Q: What does PBEsol give for Na₂TiF₆ (No. 162)?
A: The bulk modulus K is 47 GPa.

Task: estimate the optB86b-vdW result for 1T-PtS₂ (+6.75% shear, axes [11-20] and [0001]).
Answer: effective mass of electrons 0.28 m_0

Q: What does r2SCAN give for BaInO₃ (No. 221)?
A: The average DOS within approximately ±0.2 eV of the Fermi level is 0.951 states/eV per atom, the G_Hill is 54.75 GPa, the isotropic Young's modulus in the Voigt–Reuss–Hill (VRH) scheme is 141.8 GPa, the stiffness matrix element C11 is 217.7 GPa, the stiffness matrix element C12 is 64.25 GPa and the stiffness matrix element C44 is 43.58 GPa.

Q: What does PBEsol give for Ti4CoNiAl5 (Pm) (-1% biaxial strain in the (010) plane)?
A: The average DOS within approximately ±0.4 eV of the Fermi level is 0.604 states/eV per atom, the E_strain is 2.344 meV/atom and the mean in-plane stress (negative in compression) is -2.553 GPa.

Q: What does PBEsol give for IrNiAg₃Pt₂ (No. 8) (at the lattice parameters of IrNiCu₂Ag₃)?
A: The average DOS within approximately ±0.2 eV of the Fermi level is 1.078 states/eV per atom, the degree of spin polarisation around E_F is -25.03 % and the maximum site-projected spin moment is 0.557 Bohr magnetons.

Q: What does r2SCAN give for Ga2TeSe4 (I4/m) (+1% uniaxial strain along [001])?
A: The mean atomic volume is 27.0 Å³ per atom.

Task: estimate the r2SCAN result for Nb₂MoRu₄Ag (No. 123) (under biaxial strain of -2% in the (001) plane).
Answer: computed band gap 0.00 eV

Task: estimate the r²SCANh result for C12H10Cl2HgN2O4 (P-1) (-1.5% biaxial strain in the (001) plane).
Answer: computed smallest direct gap 3.487 eV

Q: What does MVS give for Ba₅Sb₂OTe (No. 123)?
A: The harmonic average of the effective mass of holes over crystal directions is 0.336 m_0.

Task: estimate the r2SCAN result for PbMgF₄ (No. 63).
Answer: effective mass of electrons 0.75 m_0

Task: estimate the LDA result for Ta₂MnIn (No. 123) (remark: doubtful: it includes the strain energy of another functional's geometry).
Answer: ΔH_f 0.01 eV/atom

Q: What does LDA give for Si-V?
A: The average DOS within approximately ±0.2 eV of the Fermi level is 0.369 states/eV per atom and the average Fermi velocity is 14.36 10⁵ m/s.